First-principles data

| Formula | System | Theory | Remark | Average Bader charge per cation in cation layer 7 from the P+ surface [e] | Average Bader charge per cation in cation layer 8 from the P+ surface [e] |
|---|---|---|---|---|---|
| free-standing (011) slab of polar orthorhombic (Pca21) HfO2 with 8 cation layers | P ∥ c, 4 H2O(ads) per face and 1 H⁺ transferred (+ face → − face) per 37 Å² cell | r²SCAN+rVV10 | not checked against measurements | 2.66 | 2.66 |
| a free-standing (011) film of 8 cation layers cut from polar orthorhombic (Pca21) Hf0.5Zr0.5O2 | polar axis c, Hf and Zr in alternate planes, with 1 H2O taken up on each face per 37 Å² cell | r²SCAN+rVV10 | not checked against measurements; it may have no barrier to the lower form; only metastable | 2.66 | 2.65 |